First-principles data

orthorhombic (Pca2_1) Hf₀.₅Zr₀.₅O₂(001) ferroelectric capacitor with Pd(110) electrodes at zero bias, 8 cation planes thick, ordered alloy, fcc Pd strained to fit the film, abrupt single-domain model, polarization counted from cubic fluorite, polarized from bottom to top, with one O moved from the film's outermost layer into the electrode at the top interface, one per 79 Å², neutral cell
functional: r2SCAN+rVV10
remark: not checked against measurements; an electrode reconstructed; the defect may be spread over several sites
excess Bader electron count due to the defect, summed over the bottom electrode's own atoms: 0.09
defect-induced Bader electron gain of the top electrode's own atoms: -0.19
Bader charge of the displaced O: -0.84 e
depth of the moved O beyond the electrode's interfacial metal plane: 0.88 Å